Computed values

Calculations on monoclinic Sc$_2$SnSeS$_3$ in Cm, #8 with DFT (PBEsol) (remark: doubtful: the gap is so narrow that the bands may be inverted) yield a hole mass (harmonic mean over directions) of 0.813 m_e.
With r2SCAN meta-GGA, we obtain for orthorhombic Cd$_5$S$_2$Se$_2$Te in Imm2, #44 (remark: doubtful) a hole mass (harmonic mean over directions) of 0.299 m_e.
Calculations on triclinic TlTeH in P-1, #2 with r2SCAN+rVV10 (remark: doubtful: it relaxed to a cell whose proportions differ from the given one's by over 8%) yield a hole mass (harmonic mean over directions) of 2.528 m_e.
Calculations on Al5P2AsSb2 in I-4m2 with r2SCAN meta-GGA (remark: doubtful) yield a hole mass (harmonic mean over directions) of 0.296 m_e.
With mTASK, we obtain for tetragonal PbGaAlO$_4$ in P4/nbm, #125 a hole mass (harmonic mean over directions) of 0.898 m_e.
Calculations on rhombohedral CaLi$_4$P$_2$ in R-3m, #166 with r2SCAN meta-GGA yield a hole mass (harmonic mean over directions) of 0.441 m_e.
With DFT (PBEsol), we obtain for rhombohedral BaBi$_2$ZrO$_6$ in R-3, #148 (remark: doubtful) a hole mass (harmonic mean over directions) of 1.376 m_e.
Calculations on rhombohedral Mg$_7$Se$_6$Te in R3m, #160 with r2SCAN meta-GGA yield a hole mass (harmonic mean over directions) of 0.534 m_e.
Calculations on rhombohedral NaSr$_2$O$_6$I in R-3, #148 with r2SCAN meta-GGA (remark: doubtful) yield a hole mass (harmonic mean over directions) of 2.611 m_e.
With DFT (PBEsol), we obtain for orthorhombic InGaMgO$_4$ in Imma, #74 a hole mass (harmonic mean over directions) of 1.348 m_e, a shear modulus (Hill average) of 67.09 GPa, a Young's modulus (Hill average) of 175.7 GPa, a Poisson's ratio (Hill average) of 0.310 and a longitudinal speed of sound in a polycrystal of 6.612 km/s.
Calculations on rhombohedral La$_3$Se$_2$SF$_3$ in R32, #155 with r2SCAN meta-GGA yield a hole mass (harmonic mean over directions) of 0.614 m_e.
Calculations on Sr2AgCuO4 in C2/m with TASK yield a hole mass (harmonic mean over directions) of 0.686 m_e.
Calculations on rhombohedral SrZnO$_2$ in R-3m, #166 with DFT (PBEsol) (remark: doubtful) yield a hole mass (harmonic mean over directions) of 1.159 m_e.
Calculations on monoclinic Cd$_2$Si$_2$PSb$_3$ in C2, #5 with DFT (PBEsol) yield a hole mass (harmonic mean over directions) of 0.089 m_e, a shear modulus (Hill average) of 26.63 GPa, a Young's modulus (Hill average) of 69.15 GPa, a Poisson's ratio (Hill average) of 0.298 and a longitudinal speed of sound in a polycrystal of 4.236 km/s.
With r2SCAN meta-GGA, we obtain for Te2SeSO8 in Cm a hole mass (harmonic mean over directions) of 3.288 m_e and a highest zone-centre vibration of the computed cell of 973.9 cm⁻¹.
With rev-vdW-DF2, we obtain for hexagonal LaCuO$_2$ in P6$_3$/mmc, #194 (remark: doubtful) a hole mass (harmonic mean over directions) of 2.840 m_e.
With HSE06 hybrid DFT, we obtain for tetragonal Zn$_5$S$_2$Se$_2$Te in I-4m2, #119 (remark: doubtful) a hole mass (harmonic mean over directions) of 0.372 m_e.
With vdW-DF3-opt2, we obtain for tetragonal MgBeZn$_2$O$_4$ in I-42m, #121 a hole mass (harmonic mean over directions) of 0.830 m_e.
With r2SCAN+SOC, we obtain for monoclinic Al4GaInP2Sb4 in Cm a hole mass (harmonic mean over directions) of 0.181 m_e and an energy of mixing from GaAl2PSb2 and InAl2PSb2 in the Imm2 structure of 1.108 meV/atom.
With WC, we obtain for triclinic Mg$_4$Sb$_5$As$_3$ in P1, #1 a hole mass (harmonic mean over directions) of 0.678 m_e and an energy of mixing from MgSb2 and MgAs2 in the Pna21 structure of 5.176 meV/atom.
Calculations on tetragonal BaRaSe$_2$ in P4/mmm, #123 (1:1 superlattice) with LAK yield a hole mass (harmonic mean over directions) of 0.566 m_e.
Calculations on BaSrCa2Sb2O in I4mm with DFT (PBEsol) yield a hole mass (harmonic mean over directions) of 0.188 m_e, a shear modulus (Hill average) of 29.38 GPa, a Young's modulus (Hill average) of 72.32 GPa, an elastic constant C11 of 90.44 GPa and an elastic constant C12 of 32.78 GPa.
With mBJ, we obtain for rhombohedral Al$_5$AsSb$_4$ in R3m, #160 a hole mass (harmonic mean over directions) of 0.254 m_e.
Calculations on monoclinic Ag$_2$PbGeS$_2$Se$_2$ in C2, #5 with DFT-LDA yield a hole mass (harmonic mean over directions) of 0.590 m_e.